formation of [Mn(C3H2O4)2(H2O)2]²⁻ from [Mn(C3H2O4)(H2O)4] and C3H2O4²⁻ with release of 2 H2O in aqueous solution, ligand, in any protonation state: malonate by r2SCAN-D4/SMD//B3LYP-D4 with no outer waters (remark: the same calculation in ωB97M-V/SMD missed its lab check; the method's mean absolute error on like measurements is 10.1 log units) -> log10 of the binding constant at 25 °C 9.5
[Ce(H2O)8]³⁺(aq) + C7H3NO4²⁻(aq) ⇌ [Ce(C7H3NO4)(H2O)6]⁺(aq) + 2 H2O, ligand, in any protonation state: dipicolinate by LC-ωPBE-D3(BJ)/SMD//B3LYP-D4 with no outer waters (remark: the same calculation in ωB97M-V/SMD missed its lab check; the method's mean absolute error on like measurements is 10.4 log units) -> log10 of the binding constant at 25 °C 20.0
formation of [Rh(NH3)(H2O)5]³⁺ from [Rh(H2O)6]³⁺ and NH3 in water with loss of H2O by PBE0-D3(BJ)/SMD//B3LYP-D4 with no outer waters (remark: the same calculation in ωB97M-V/SMD missed its lab check; the method's mean absolute error on like measurements is 10.0 log units) -> log10 of the binding constant at 25 °C 15.5
conversion of aqueous [Pd(CH3N5)(OH)(H2O)2]⁺ and CH2N5⁻ into dissolved [Pd(CH2N5)(CH3N5)(OH)(H2O)] plus H2O, ligand, in any protonation state: 5-aminotetrazolate by ωB97M-V/SMD//B3LYP-D4 with no outer waters (remark: this method missed its lab check; the method's mean absolute error on like measurements is 9.3 log units) -> log10 of the binding constant at 25 °C 11.6, standard Gibbs energy of reaction at 25 °C -66.0 kJ/mol
ligand exchange [Au(C3H4N2)(H2O)]⁺ + C3H4N2 → [Au(C3H4N2)2]⁺ + H2O in water, ligand, in any protonation state: imidazole by ωB97M-V/SMD//B3LYP-D4 with 12 explicit outer waters (remark: this method missed its lab check; the method's mean absolute error on like measurements is 2.5 log units) -> log10 of the binding constant at 25 °C 10.0, standard Gibbs energy of reaction at 25 °C -56.9 kJ/mol
formation of [Rh(NH3)6]³⁺ from [Rh(NH3)5(H2O)]³⁺ and NH3 in water with loss of H2O by ωB97M-V/SMD//B3LYP-D4 with 12 explicit outer waters plus a DLPNO-CCSD(T) correction found without them (remark: the same calculation in ωB97M-V/SMD missed its lab check; the method's mean absolute error on like measurements is 2.3 log units) -> log10 of the binding constant at 25 °C 7.2
aqueous reaction [Sr(H2O)9]2+ + C10H12N2O84- ⇄ [Sr(C10H12N2O8)(H2O)3]2- + 6 H2O, ligand, in any protonation state: ethylenediaminetetraacetate by r2SCAN-D4/SMD//B3LYP-D4 with no outer waters (remark: the same calculation in ωB97M-V/SMD missed its lab check; the method's mean absolute error on like measurements is 10.1 log units) -> log10 of the binding constant at 25 °C 24.2
[Mo(H2O)6]³⁺(aq) + C6H4O2²⁻(aq) ⇌ [Mo(C6H4O2)(H2O)4]⁺(aq) + 2 H2O, ligand, in any protonation state: catecholate by LC-ωPBE-D3(BJ)/SMD//B3LYP-D4 with no outer waters (remark: the same calculation in ωB97M-V/SMD missed its lab check; the method's mean absolute error on like measurements is 10.4 log units; a structure keeps a stray imaginary mode) -> log10 of the binding constant at 25 °C 41.6
formation of [Au(C3H4N2)2(H2O)2]³⁺ from [Au(C3H4N2)(H2O)3]³⁺ and C3H4N2 in water with loss of H2O, ligand, in any protonation state: pyrazole by PBE0-D3(BJ)/SMD//B3LYP-D4 with no outer waters (remark: the same calculation in ωB97M-V/SMD missed its lab check; the method's mean absolute error on like measurements is 10.0 log units) -> log10 of the binding constant at 25 °C 15.5
formation of [Au(C2H3O2)2(H2O)2]⁺ from [Au(C2H4O2)(OH)(H2O)2]²⁺ and C2H3O2⁻ with release of H2O in aqueous solution, ligand, in any protonation state: acetate by PBE0-D3(BJ)/SMD//B3LYP-D4 with no outer waters (remark: the same calculation in ωB97M-V/SMD missed its lab check; the method's mean absolute error on like measurements is 10.0 log units) -> log10 of the binding constant at 25 °C 20.3
the aqueous equilibrium [Mo(H2O)6]³⁺ + C6H5O7³⁻ ⇌ [Mo(C6H5O7)(H2O)3] + 3 H2O, ligand, in any protonation state: citrate by LC-ωPBE-D3(BJ)/SMD//B3LYP-D4 with no outer waters (remark: the same calculation in ωB97M-V/SMD missed its lab check; the method's mean absolute error on like measurements is 10.4 log units) -> log10 of the binding constant at 25 °C 36.9
formation of [Ba(H2PO4)(H2O)8]⁺ from [Ba(H2O)9]²⁺ and H2PO4⁻ with release of H2O in aqueous solution, ligand, in any protonation state: phosphate by PBE0-D3(BJ)/SMD//B3LYP-D4 with no outer waters (remark: the same calculation in ωB97M-V/SMD missed its lab check; the method's mean absolute error on like measurements is 10.0 log units) -> log10 of the binding constant at 25 °C 0.1
aqueous reaction [Cd(H2O)7]2+ + C10H12N2O84- ⇄ [Cd(C10H12N2O8)(H2O)]2- + 6 H2O, ligand, in any protonation state: ethylenediaminetetraacetate by r2SCAN-D4/SMD//B3LYP-D4 with 12 explicit outer waters (remark: the same calculation in ωB97M-V/SMD missed its lab check; the method's mean absolute error on like measurements is 2.9 log units) -> log10 of the binding constant at 25 °C 30.6
uptake of C6H4O2²⁻ by [In(C6H4O2)2(H2O)2]⁻ in aqueous solution, yielding [In(C6H4O2)3]³⁻ + 2 H2O, ligand, in any protonation state: catecholate by PBE0-D3(BJ)/SMD//B3LYP-D4 with 12 explicit outer waters (remark: the same calculation in ωB97M-V/SMD missed its lab check; the method's mean absolute error on like measurements is 3.3 log units) -> log10 of the binding constant at 25 °C 10.3
conversion of [Pb(H2O)6]²⁺ to [PbBr(H2O)4]⁺ in water by uptake of one Br⁻ ion and loss of 2 H2O by LC-ωPBE-D3(BJ)/SMD//B3LYP-D4 with no outer waters (remark: the same calculation in ωB97M-V/SMD missed its lab check; the method's mean absolute error on like measurements is 10.4 log units) -> log10 of the binding constant at 25 °C 8.5
formation of [Rh(NH3)3(H2O)3]³⁺ from [Rh(NH3)2(H2O)4]³⁺ and NH3 in water with loss of H2O by LC-ωPBE-D3(BJ)/SMD//B3LYP-D4 with no outer waters (remark: the same calculation in ωB97M-V/SMD missed its lab check; the method's mean absolute error on like measurements is 10.4 log units) -> log10 of the binding constant at 25 °C 13.3